LN [No. 161], LiNbO<sub>3</sub>-type, uniform triaxial tension | GGA-PBEsol (remark: past the first instability in r2SCAN) | hydrostatic tensile stress at a mean linear strain of 4% 8.36 GPa